First-principles data

Ba4ZnO2N2 in I4/mmm by r²SCAN+rVV10 => computed band gap 0.7 eV
Pt$_4$IrRh$_6$ in C2/m, no. 12 by r2SCAN => computed band gap 0.0 eV
KHCO$_2$ (potassium methanoate) in Cmcm, no. 63 by DD-r²SCANH => computed band gap 9.1 eV
Ca2YF7 in C2 by r²SCAN+rVV10 => computed band gap 7.9 eV
CdY$_2$O$_4$ in Fd$\bar{3}$m, no. 227 by r2SCAN => computed band gap 3.1 eV
Li2LaGaS4 in I-42m by DD-r²SCANH with spin-orbit coupling => computed band gap 3.6 eV
ZnSbO2Cl in P4mm by HSE06 => computed band gap 3.1 eV
Na2GeTeO6 in R3 by HSE06 => computed band gap 4.9 eV
VZrAs in I4/mmm, no. 139 by r2SCAN => computed band gap 0.0 eV
GaIr in P2$_1$3, no. 198 by r2SCAN => computed band gap 0.0 eV
Al$_2$Ag$_2$Ba in I4/mmm, no. 139 by PBE => computed band gap 0.0 eV
MgY$_2$Se$_4$ spinel by r²SCAN+rVV10 => computed band gap 1.8 eV
ReTeSe in F$\bar{4}$3m, no. 216 by r²SCAN+rVV10 => computed band gap 0.3 eV
BiCl3 in Fddd by HSE06 => computed band gap 4.3 eV
SnCuLa$_3$S$_7$ in P6$_3$, no. 173 by r2SCAN => computed band gap 2.1 eV
TiInSBr$_5$ in P$\bar{1}$, no. 2 by HSE06 => computed band gap 2.6 eV